Computed values

r2SCAN+rVV10 gives SeO3 (selenium trioxide) (R-3, No. 148) an enthalpy of formation of -0.42 eV atom⁻¹. Experiment gives SeO3 (P-421c) a formation enthalpy of -166.9 kJ/mol (298 K).
r2SCAN+U gives SnTi3Mn2O12 (C2/m, No. 12) an enthalpy of formation of -2.13 eV atom⁻¹.
r2SCAN meta-GGA predicts that Gd8Si4O19 (P2_1, No. 4) has an enthalpy of formation of -3.50 eV atom⁻¹.
r2SCAN meta-GGA gives WMg2O5 (Cmcm, No. 63) an enthalpy of formation of -2.66 eV atom⁻¹.
r2SCAN+rVV10 predicts that La27As26I (Pm-3m, No. 221) has an enthalpy of formation of -1.46 eV atom⁻¹.
r2SCAN meta-GGA gives Ca2C (P4_2/mnm, No. 136) an enthalpy of formation of 0.23 eV atom⁻¹.
r2SCAN meta-GGA gives SnPd6Co3Fe2 (P4/mmm, No. 123) an enthalpy of formation of -0.23 eV atom⁻¹.
r2SCAN meta-GGA predicts that Co4Mo3NbSi4 (P1, No. 1) has an enthalpy of formation of -0.50 eV atom⁻¹.
r2SCAN meta-GGA predicts that Hg2Ta3C2 (P-3m1, No. 164) has an enthalpy of formation of -0.39 eV atom⁻¹.
DFT (PBEsol) gives LiMgPtGa (P-3m1) an enthalpy of formation of -0.63 eV atom⁻¹.
r2SCAN meta-GGA predicts that TiMn2Sr6Ge3O18 (Pmmm, No. 47) has an enthalpy of formation of -2.66 eV atom⁻¹.
r2SCAN+rVV10 predicts that GaMg3AgTe5 (C222_1, No. 20) has an enthalpy of formation of -0.72 eV atom⁻¹.
r2SCAN meta-GGA predicts that CdMg2S3 (P-3m1, No. 164) has an enthalpy of formation of -1.35 eV atom⁻¹.
r2SCAN+U gives CoNiO2 (R-3m, No. 166) an enthalpy of formation of -1.23 eV atom⁻¹.
r2SCAN+U+rVV10 predicts that TiVO4(OH) (Cc) has an enthalpy of formation of -2.42 eV atom⁻¹.
r2SCAN+rVV10 gives Hg11GdPSe4S7 (Pc, No. 7) an enthalpy of formation of -0.33 eV atom⁻¹.
r2SCAN meta-GGA gives PaB2C (Cmmm, No. 65) an enthalpy of formation of -0.57 eV atom⁻¹.
DFT (PBEsol) predicts that GaMo2Ta (P4/nmm, No. 129) has an enthalpy of formation of -0.09 eV atom⁻¹.
r2SCAN meta-GGA gives BaCa11Si4Se10 (P21/m) an enthalpy of formation of -1.85 eV atom⁻¹.
r2SCAN meta-GGA gives Zr3Se (P4/nmm, No. 129) an enthalpy of formation of -0.70 eV atom⁻¹.
r2SCAN meta-GGA predicts that In2Ba2Si3O10S (Pca2_1, No. 29) has an enthalpy of formation of -2.75 eV atom⁻¹.
r2SCAN+rVV10 gives Al2MgCaLiSbTe4 (P1, No. 1) an enthalpy of formation of -0.83 eV atom⁻¹.
r2SCAN meta-GGA predicts that Ni7Si (P4/mmm, No. 123) has an enthalpy of formation of -0.20 eV atom⁻¹.
r2SCAN+rVV10 gives Rh48CsTe8 (P4mm, No. 99) an enthalpy of formation of -0.09 eV atom⁻¹.